Calculated properties

Task: estimate the PBEsol on rescaled r2SCAN geometries result for the bound Cl–vacancy pair, with the vacancy on the C site, in Ta₂AlC in No. 194 (Cl next to 6 Ta and 6 C) (remark: not checked against measurements; a site further from the vacancy may bind it more).
Answer: interstitial Cl–vacancy binding energy without zero-point correction (positive = attractive) -0.79 eV and Eb(Cl–vacancy) for interstitial Cl (positive = bound, incl. r²SCAN ZPE) -0.80 eV